## magnesium cadmium gallium oxide MgCdGa4O8 [R3m]
MACE-MPA-0 (machine-learned potential) results
Voigt–Reuss–Hill shear modulus: 55.95 GPa
Hill-averaged Young's modulus: 149.9 GPa
C11: 252.0 GPa
C12: 122.3 GPa
C13: 99.71 GPa
C33: 252.7 GPa

## Ru-Co-Al compound RuCoAl2 [Fm-3m], neutral Al monovacancy (VAl), 32-atom cell, from the pure elements
rev-vdW-DF2 results
remark: doubtful: it includes the strain energy of another functional's geometry
formation enthalpy: 4.16 eV

## C54 TiSi2 [Fddd], (010) surface, 6.1 Å film
MACE-MPA-0 (machine-learned potential) results
surface energy: 1.98 J m⁻²

## sodium molybdate [I41/amd]
HSE06@PBE results
calculated largest eigenvalue gap in the neighborhood of the Fermi level: 6.300 eV
calculated E_gap (HOMO-LUMO): 6.300 eV
experimental value: Na2MoO4 (Fd-3m): optical gap = 4.57 eV (absorption edge from [F(R)hv]^2 plot, UV-Vis diffuse reflectance)

## Hf3CN2 [P-3m1]
LDA results
density of electronic states g(E) within roughly 0.4 eV on either side of the Fermi level: 0.264 states/eV per atom

## molybdenum ditelluride, substitutional As on the Te site (AsTe) in a sheet, 7.14% As
PBE results
vertical height h between the lowest and highest atoms: 3.745 angstrom
average distance from the impurity site to the 3 nearest atoms: 2.565 angstrom
relative variation of the area per atom: -1.236 %

## gallium antimonide, neutral Sb-on-Ga antisite defect (SbGa), 32-atom cell, Sb-rich
r²SCAN results
remark: doubtful: it includes the strain energy of another functional's geometry
formation enthalpy: 1.22 eV

## mercury zinc telluride HgZnTe2 [P-4m2]
PBE results
lattice parameter a: 4.524 angstrom
unit cell dimension c: 6.456 angstrom

## tantalum niobium phosphide TaNbP2 [P-6m2], (11-20) face, 6.6 Å film
MACE-MPA-0 (machine-learned potential) results
surface energy: 2.05 J m⁻²

## InAl2N2P [P3m1], neutral P-on-N antisite (next to 1 Al), 24-atom cell
PBEsol results
density of electronic states g(E) within roughly 0.4 eV on either side of the Fermi level: 0.072 states/eV per atom

## hafnium titanium niobium nitride Hf2Ti2NbN5 [Imm2], neutral N monovacancy (VN) (site 5 of 5), 50-atom cell
PBEsol results
density of electronic states g(E) within roughly 0.4 eV on either side of the Fermi level: 0.398 states/eV per atom

## beta-germanium nitride [P63/m], (0001) face, 4.6 Å film
PBE0@PBE results
calculated Eg (direct): 2.407 eV

## SiPb [P63mc], (10-10) surface, 15.3 Å film
PBE results
calculated Eg: 0.00 eV

## sodium rhenium iodide Na2ReI6 [R-3]
LDA results
remark: doubtful: it includes the strain energy of another functional's geometry
ΔHf: -0.81 eV atom⁻¹

## scacchite (MnCl2) [R-3m], sheet, 2 layers
HSEsol results
remark: not the ground state
maximum site-projected spin moment: 4.554 μB

## niobium digermanide [I4/mmm], (001) face, 4.2 Å film
PBEsol results
work function φ: 4.40 eV